H/Si(001)-(2×1) with ε∥ = +3.0%, reaction Si2H6(g) + H* → SiH3* + SiH4(g) (exchange with a surface group; the molecule's Si atom gives one of its own H atoms to the leaving group, and takes the surface's) at a surface Si atom, 2.51 nm² cell by rev-vdW-DF2//r2SCAN+rVV10 (remark: not checked against measurements) → activation energy with respect to the adsorbed reactant 1.77 eV, ΔE‡ measured from the infinitely separated reactants 1.38 eV, barrier for the back reaction of the adsorbed products 1.94 eV, max(Ej − Ei) over all states i and later states j of the reaction path, including the desorbed state 1.77 eV
SiH3N(C(CH3)(NCH3))(CH3) adsorbed on Si-terminated NiSi2(111) by detailed balance with unit sticking on rev-vdW-DF2 (remark: this method missed its lab check on binding energies) → log10 k_des (s⁻¹) at 200 °C 8.1, log10 k_des (s⁻¹) at 300 °C 10.0, log10 k_des (s⁻¹) at 400 °C 11.3